Simulation summary

compound; space group; case; functional; remark; result; experimental value
GaSF; -; neutral Va_{S} in a sheet, supercell size: 48 atoms; r²SCAN+D3(BJ); doubtful; electron affinity 4.3 eV; -
Ir2CoNi (100) surface; I-4m2, no. 119; 7.2 Å thick; PBEsol+DMFT; -; "highest long-lived on-site d-electron moment in the paramagnetic (PM) phase 1.222 μ_B; maximum instantaneous local moment of a d shell 1.762 μ_B; quasi-particle mass in units of the bare band mass 1.904"; -
Rb4Hg2O (110) surface; C2/m, no. 12; 12.3 Å thick; PBEsol; -; theoretical VBM–CBM gap 0.0 eV; -
La2C2O; C2/c, no. 15; -; HSE12s; -; DOS near EF (about ±0.2 eV) 0.278 states/eV per atom; -
YScMn2CSi2; Cm, no. 8; -; r²SCAN; -; "DOS near EF (about ±0.2 eV) 0.483 states/eV per atom; spin polarization near the Fermi level -12.56 %; maximum local spin moment 1.845 μ_B"; -
In2Ga2N3As; P3m1, no. 156; -; SevenNet-0 (machine-learned potential); -; ΔHf 0.0 eV atom⁻¹; -
CoPt2Cu; I4/mmm; (100) surface, 5.7 Å film; v2-sregTM; -; "DOS near EF (about ±0.2 eV) 0.816 states/eV per atom; spin polarization near the Fermi level -33.60 %; maximum local spin moment 2.217 μ_B"; -
InGa3Sb4; R3m, no. 160; -; revPBE0; -; "theoretical largest eigenvalue gap in the neighborhood of the Fermi level 1.029 eV; theoretical electronic gap between occupied and empty levels 1.029 eV"; Ga0.75In0.25Sb (alloy, F-43m): band gap 0.5 eV (polycrystal, 300 K, electrical and optical)